DFT results

Formula, System, Method, Remark, Oxygen K-edge photoabsorption cross section at peak 1 of 4 [Mb], Oxygen K-edge photoabsorption cross section at peak 2 of 4 [Mb], O K-edge absorption cross section at the 3rd of 4 peaks [Mb], σ_abs at the 4th of 4 O K-edge maxima [Mb]
melt-quenched amorphous InGaZnO4 (quench rate 270 K/ps), "O atom (neighbours Ga at 1.83 Å (which has 4 O), Zn at 1.89 Å (4 O), Ga at 1.92 Å (5 O)), non-defective cell, melt-quench realization 8, spectrum broadened by 1 eV, photon energies calibrated using the experimental ZnO peak", r2SCAN with a full core hole, not checked against measurements; a learned potential made the glass, 1.11, 0.70, 0.71, 0.43